Computed values

crystal	space group	system	functional	remark	result
ordered Sb2Te1.5Se1.5	Cm, No. 8	-2.25% biaxial strain in the (001) plane	PET-OMAD-S (machine-learned potential)	-	E_strained − E_unstrained 3.991 meV/atom; average of the two in-plane principal stresses (tension taken as positive) -1.036 GPa
cuprous sulfide (Cu2S)	Pn-3m, No. 224	+3% biaxial strain in the (001) plane	PBEsol	-	E_strained − E_unstrained 1.069 meV/atom; average of the two in-plane principal stresses (tension taken as positive) 0.347 GPa
ordered Mg0.25Zn0.75Se	P3m1, No. 156	+1.5% biaxial strain in the (0001) plane	PBE	-	E_strained − E_unstrained 2.920 meV/atom; average of the two in-plane principal stresses (tension taken as positive) 1.536 GPa
ordered Ge0.25Si0.75O2	C2/m, No. 12	+1% biaxial strain in the (001) plane	PET-OMat-S (machine-learned potential)	-	E_strained − E_unstrained 2.649 meV/atom; average of the two in-plane principal stresses (tension taken as positive) 5.035 GPa
ordered NiGe0.5Si0.5	P2_1/m, No. 11	+1.2% uniaxial strain along [100]	CHGNet 0.3.0 (machine-learned potential)	-	E_strained − E_unstrained 0.383 meV/atom; uniaxial normal stress (compression negative) 0.706 GPa
ordered Ge0.875Si0.125	C2/m, No. 12	-0.5% biaxial strain in the (001) plane	Tersoff (force field)	-	E_strained − E_unstrained 0.632 meV/atom; average of the two in-plane principal stresses (tension taken as positive) -0.921 GPa
LaYAl2O6 (lanthanum yttrium aluminum oxide)	I-42m, No. 121	+0.8% uniaxial strain along [100]	SevenNet-0+D3(BJ) (machine-learned potential)	-	E_strained − E_unstrained 0.544 meV/atom; uniaxial normal stress (compression negative) 2.050 GPa
cubic zinc telluride	-	-1% biaxial strain in the (001) plane	PBE	-	E_strained − E_unstrained 1.259 meV/atom; average of the two in-plane principal stresses (tension taken as positive) -0.621 GPa
Y2MnCoO6 (yttrium manganese cobalt oxide)	P-6m2, No. 187	+2% biaxial strain in the (11-20) plane	SevenNet-l3i5 (machine-learned potential)	not the ground state	E_strained − E_unstrained 2.844 meV/atom; average of the two in-plane principal stresses (tension taken as positive) 3.189 GPa
GeHfO8Si2	Imm2, No. 44	+2% biaxial strain in the (001) plane	PET-MAD-S 1.6+D3(BJ) (machine-learned potential)	-	E_strained − E_unstrained 9.315 meV/atom; average of the two in-plane principal stresses (tension taken as positive) 7.649 GPa
ordered Mg0.25Zn0.75S	P3m1, No. 156	+1% biaxial strain in the (0001) plane	MACE-MPA-0+D3(BJ) (machine-learned potential)	-	E_strained − E_unstrained 1.682 meV/atom; average of the two in-plane principal stresses (tension taken as positive) 1.319 GPa
SeTe	P3_221, No. 154	+1.6% biaxial strain in the (0001) plane, other dimensions held	PBE+D3(BJ)	-	E_strained − E_unstrained 2.418 meV/atom; average of the two in-plane principal stresses (tension taken as positive) 0.869 GPa
VNb5N6 (vanadium niobium nitride)	P-6m2, No. 187	+1% biaxial strain in the (11-20) plane	PET-OMAD-S (machine-learned potential)	-	E_strained − E_unstrained 3.642 meV/atom; average of the two in-plane principal stresses (tension taken as positive) 5.757 GPa
zinc-blende Si0.5Ge0.5	-	+0.75% biaxial strain in the (001) plane	GFN1-xTB (tight binding)	-	E_strained − E_unstrained 0.933 meV/atom; average of the two in-plane principal stresses (tension taken as positive) 0.842 GPa
Pb3Zr2TiO9 (lead zirconium titanium oxide)	Cm, No. 8	+0.75% uniaxial strain along [001]	PBE	-	E_strained − E_unstrained 0.314 meV/atom; uniaxial normal stress (compression negative) 0.994 GPa
In5AlN6 (indium aluminum nitride)	R3, No. 146	-3.6% biaxial strain in the (0001) plane, other dimensions held	PBE	doubtful	E_strained − E_unstrained 42.35 meV/atom